Computed values

When selenium replacing arsenic at the gallium core of the Lomer edge dislocation in As1 Ga1 (F-43m, no. 216) (Burgers vector 1/2⟨110⟩, line along ⟨110⟩, glide plane (001), core structure: 5/7 ring, one defect per 16.0 Å of line) is calculated with r2SCAN (remark: the crystal between the cell's cores is strongly sheared), the distance from Se to its nearest atom (in the bulk, charge +1) is 2.56 Å and the Löwdin charge of Se (in the bulk, charge +1) is 0.00 e.